Calculated properties

According to r2SCAN+rVV10, BiCu$_3$S$_4$Sn in Cm has a computed band gap of 0.00 eV.
According to r2SCAN+U, Cu$_5$O$_4$ in P2/m has a computed band gap of 0.76 eV.